Computed values

Task: estimate the r2SCAN result for half-Heusler BiMgLi(1 1 0) surface (F-43m) (remark: on (110), next to Bi, Li and Mg).
Answer: r2SCAN activation energy for dissociation of adsorbed H2 1.03 eV, r2SCAN H2(g) dissociative chemisorption barrier 0.946 eV, E_ads(dissociated H2, adjacent fragments, r2SCAN) 0.42 eV and r2SCAN transition-state energy for H2 dissociation 0.95 eV

Task: estimate the r2SCAN result for Zr4Sc5N10(0 1 0) surface (C2/m) (remark: on (010), next to N and Zr).
Answer: r2SCAN activation energy for dissociation of adsorbed H2 0.37 eV, r2SCAN H2(g) dissociative chemisorption barrier 0.243 eV, E_ads(dissociated H2, adjacent fragments, r2SCAN) -0.45 eV and r2SCAN transition-state energy for H2 dissociation 0.24 eV

Q: What does r2SCAN give for TaSc3N4(2 0 1) surface (Cmmm) (remark: on (201), next to N and Ta)?
A: The r2SCAN activation energy for dissociation of adsorbed H2 is 0.69 eV, the r2SCAN H2(g) dissociative chemisorption barrier is 0.587 eV, the E_ads(dissociated H2, adjacent fragments, r2SCAN) is 0.17 eV and the r2SCAN transition-state energy for H2 dissociation is 0.59 eV.

Q: What does r2SCAN give for Be2ZnS3(0 1 0) surface (Fdd2) (remark: on (010), nearest to S and Zn)?
A: The r2SCAN activation energy for dissociation of adsorbed H2 is 0.96 eV, the r2SCAN H2(g) dissociative chemisorption barrier is 0.875 eV, the E_ads(dissociated H2, adjacent fragments, r2SCAN) is 0.75 eV and the r2SCAN transition-state energy for H2 dissociation is 0.88 eV.

Task: estimate the r2SCAN result for the (01-12) surface of Ca3TeO6 (R-3) (remark: on (01−12), next to Ca and O).
Answer: r2SCAN activation energy for dissociation of adsorbed H2 0.22 eV, E_ads(dissociated H2, adjacent fragments, r2SCAN) -0.24 eV and r2SCAN transition-state energy for H2 dissociation -0.02 eV

Task: estimate the r2SCAN result for Er2CO(2 4 -1) surface (C2/c) (remark: on (24−1), next to Er).
Answer: r2SCAN activation energy for dissociation of adsorbed H2 0.20 eV, r2SCAN H2(g) dissociative chemisorption barrier 0.027 eV and r2SCAN transition-state energy for H2 dissociation 0.03 eV

Q: What does r2SCAN give for the (10-14) surface of Sr2ZnSn3 (P63/mmc) (remark: on (10−14), next to Sr and Zn)?
A: The r2SCAN activation energy for dissociation of adsorbed H2 is 0.27 eV, the r2SCAN H2(g) dissociative chemisorption barrier is 0.155 eV, the E_ads(dissociated H2, adjacent fragments, r2SCAN) is -0.38 eV and the r2SCAN transition-state energy for H2 dissociation is 0.16 eV.

Q: What does r2SCAN give for RhY3(0 1 0) surface (Pnma) (remark: on (010), next to Y)?
A: The r2SCAN activation energy for dissociation of adsorbed H2 is 0.08 eV, the E_ads(dissociated H2, adjacent fragments, r2SCAN) is -1.83 eV and the r2SCAN transition-state energy for H2 dissociation is -0.08 eV.

Q: What does r2SCAN give for orthorhombic Mo3Lu2O12(1 0 0) surface (remark: on (100), next to Mo and O)?
A: The r2SCAN activation energy for dissociation of adsorbed H2 is 1.89 eV, the r2SCAN H2(g) dissociative chemisorption barrier is 1.717 eV, the E_ads(dissociated H2, adjacent fragments, r2SCAN) is 1.01 eV and the r2SCAN transition-state energy for H2 dissociation is 1.72 eV.

Task: estimate the r2SCAN result for the (010) surface of ScTi2N3 (Immm) (remark: on (010), next to N and Ti).
Answer: r2SCAN activation energy for dissociation of adsorbed H2 0.81 eV, r2SCAN H2(g) dissociative chemisorption barrier 0.709 eV, E_ads(dissociated H2, adjacent fragments, r2SCAN) 0.57 eV and r2SCAN transition-state energy for H2 dissociation 0.71 eV